Calculated properties

Formula & Symmetry & Case & Theory & Result \\
\hline
Al$_2$GaInP$_4$ & Cm & - & DFT (PBE) & lattice constant a 14.73 Å; lattice constant b 3.959 Å; lattice constant c 13.73 Å; β of the conventional cell 117.8 ° \\
CaHgBi & F-43m & - & DFT (PBEsol) & lattice constant a 7.144 Å \\
PbGa$_4$Si & R3m & cadmium substituting for lead, 1 in 4 & DFT (PBEsol) & lattice constant a 3.840 Å; lattice constant c 28.77 Å; mean distance from the doped site to its 7 nearest neighbours 2.949 Å; change in volume per atom -1.664 % \\
Bi$_3$AgNa$_2$S$_6$ & P$\bar{1}$ & - & DFT (PBE) & lattice constant a 4.051 Å; lattice constant b 7.127 Å; lattice constant c 10.68 Å \\